At the MACE-MPA-0 (machine-learned potential) level, orthorhombic CuS (Pmmn) (remark: doubtful: it includes the strain energy of another functional's geometry) shows an E_f of 0.08 eV atom⁻¹. In the lab, CuS (covellite, P63/mmc) shows a formation enthalpy of -0.275 eV/atom (298.15 K).
At the SevenNet-0 (machine-learned potential) level, Zn2TiSnO6 (R3) shows an E_f of -1.96 eV atom⁻¹.
According to PBE, cubic PbSbO3 (Fm-3m) (remark: doubtful: it includes the strain energy of another functional's geometry) has an E_f of -1.11 eV atom⁻¹.
According to PBEsol, cubic TiZrSr2O6 (Fm-3m) has an E_f of -3.31 eV atom⁻¹.
According to PET-OMAD-S (machine-learned potential), ScCuS2 (P3m1) has an E_f of -1.36 eV atom⁻¹.
At the revPBE level, monoclinic Zn3Sr2BaO6 (C2) shows an E_f of -1.93 eV atom⁻¹.
According to MACE-MPA-0 (machine-learned potential), GaAl4P5 (Imm2) has an E_f of -0.59 eV atom⁻¹.
At the PBEsol level, trigonal Fe2Ti4CN (P-3m1) shows an E_f of -0.71 eV atom⁻¹.
At the optB88-vdW level, tetragonal Sn2ZnCa (P4/mmm) shows an E_f of -0.37 eV atom⁻¹.
According to PET-MAD-S 1.6 (machine-learned potential), monoclinic Ga3As2Sb (P2/m) has an E_f of 0.03 eV atom⁻¹.
At the rev-vdW-DF2 level, hexagonal SrSiN2 (P-6m2) shows an E_f of 0.90 eV atom⁻¹.
At the r2SCAN level, Ta5TiC6 (C2/m) shows an E_f of -0.81 eV atom⁻¹.
At the PBE level, cubic SiNi3 (Pm-3m) shows an E_f of -0.45 eV atom⁻¹. In the lab, SiNi3 (Pm-3m) shows a formation enthalpy of -149.1 kJ/mol (298 K).
According to r2SCAN, orthorhombic TiHfSr2O6 (Amm2) (remark: doubtful: it includes the strain energy of another functional's geometry) has an E_f of -3.59 eV atom⁻¹.
At the MACE-MPA-0 (machine-learned potential) level, rhombohedral MoV4N5 (R-3m) shows an E_f of -0.87 eV atom⁻¹.
At the PET-OMAD-S (machine-learned potential) level, A15 SnTa3 shows an E_f of -0.09 eV atom⁻¹.
At the PBEsol level, a freestanding sheet of MoTaSe4 (remark: doubtful: it includes the strain energy of another functional's geometry) shows an E_f of -0.73 eV atom⁻¹.
At the PBE level, trigonal Al3Ga2YN6 (P3m1) shows an E_f of -0.95 eV atom⁻¹.
At the revPBE level, orthorhombic Al4PtAu (Cccm) (remark: doubtful: it includes the strain energy of another functional's geometry) shows an E_f of -0.42 eV atom⁻¹.
According to revPBE, tetragonal Co2Mn6CN (P4/mmm) (remark: doubtful: it includes the strain energy of another functional's geometry) has an E_f of -0.05 eV atom⁻¹.
According to PBE, Ga2AlAs3 (P63mc) has an E_f of -0.38 eV atom⁻¹.
At the r2SCAN level, tetragonal MoRe2O9 (I4/mmm) (I4/mmm order with 67% unlike pairs) (remark: doubtful: it includes the strain energy of another functional's geometry) shows an E_f of -1.81 eV atom⁻¹.
According to PBEsol, tetragonal AlNiLa2O6 (P4/mmm) has an E_f of -2.86 eV atom⁻¹.
At the MACE-MPA-0 (machine-learned potential) level, orthorhombic Al2Cu (Cmcm) shows an E_f of -0.06 eV atom⁻¹. Experiment gives Al2Cu (I4/mcm) a formation enthalpy of -9.75 kcal/mol, or -0.141 eV/atom (298 K).